DFT results

trigonal CuMg3Ni2 (#164) by mBEEF -> atomic volume 14.1 Å3/atom
tetragonal Au4HfMn (#123), at 4 GPa by DFT-HSE06 -> lowest zone-center optical phonon frequency (negative if imaginary) 65.18 cm^-1
monoclinic S3Sc2 (#12), -0.75% strain applied along the [010] axis by DFT-PBEsol -> atomic volume 20.6 Å3/atom
orthorhombic Fe3In4RuSc4 (#44) by DFT-r2SCAN (remark: doubtful: the cell isn't fully relaxed) -> E_f -0.22 eV atom⁻¹
LiSe8 (C2/m) by BEEF-vdW -> DOS near E_F (about ±0.4 eV) 0.315 states/eV per atom
HfMo2N2 (Immm), on the lattice of HfTi2N2 by DFT-PBEsol -> DOS near E_F (about ±0.2 eV) 0.446 states/eV per atom, orientationally averaged unscreened plasma frequency 3.945 eV, (ρλ)_avg over directions 13.82 10⁻¹⁶ Ω m²
YNiSi (P4/nmm) by BEEF-vdW -> atomic volume 17.8 Å3/atom
tetragonal Mo3TaTi (#107) by EAM (force field) -> G_H 92.78 GPa, modulus of elasticity (Hill average) 242.6 GPa, elastic stiffness c11 322.3 GPa, elastic stiffness c12 158.3 GPa, elastic stiffness c13 154.7 GPa, elastic stiffness c33 306.7 GPa